compound & system & method & remark & result \\
\hline
amorphous-phase InGaZnO4 & O atom (bonded to 1 Ga and 3 Zn; to 1 In, 1 Ga and 2 Zn without the defect; 2.46 Å from the defect) at interstitial H (charge -1; as a hydroxyl; nearest metals Zn at 2.3 Å, Ga at 2.4 Å, Zn at 2.6 Å, Ga at 2.7 Å and Zn at 2.7 Å) & LAK on r2SCAN geometries & such values missed their lab check; a learned potential made the glass; the structure isn't a minimum in HSE06; it may ionize in a larger cell; metals trap two of the electrons, and in HSE06 such forms are almost never as stable as charge +1; includes a lasting rearrangement of the glass & quadrupole coupling C_Q of ¹⁷O -3.22 MHz \\
methylated amorphous SiO2 (a model of SiOCH), with 2.8 Si-CH3 and 1.4 OH per nm² & (1,3-cyclohexadiene)(p-cymene)ruthenium adsorbed, 1.45 nm² cell & transition-state theory on HSE06-D3(BJ)//r2SCAN+rVV10 & not checked against measurements; one patch of a glass that a learned potential made; the slab may have a lower form & Arrhenius activation energy of molecular desorption (250 °C) 0.90 eV; log10 of the rate constant of molecular desorption in s⁻¹ (150 °C) 8.3; log10 of the rate constant of molecular desorption in s⁻¹ (250 °C) 10.4; log10 of the rate constant of molecular desorption in s⁻¹ (350 °C) 11.8; log10 of the rate constant of molecular desorption in s⁻¹ (450 °C) 12.7 \\